Simulation summary

According to DFT-PBEsol, trigonal BaCa2S3 (P-3m1, No. 164) has a mean electron effective mass of 0.41 electron masses.